Simulation summary

Al$_4$NiPtRu$_2$ in Pm, monoclinic by MACE-MPA-0 (machine-learned potential) (remark: doubtful: it relaxed to a cell whose proportions differ from the given one's by over 8%) → volume 14.7 Å³/atom
TaNb3N4 in C2 by GGA-PBE (remark: doubtful: it includes the strain energy of another functional's geometry) → formation energy -1.12 eV/atom
LiLaGeP2 in Pmmm by GGA-PBEsol → density 4.944 g/cm³, mean distance to the nearest neighbour 2.605 Å, lattice constant a 3.944 Å, lattice constant b 4.046 Å, lattice constant c 5.903 Å, mean distance from the Ge site to its 8 nearest neighbours 2.749 Å
PbFCl-type CaFBr by r2SCAN+D3(BJ) (remark: doubtful: it includes the strain energy of another functional's geometry) → formation energy -3.43 eV/atom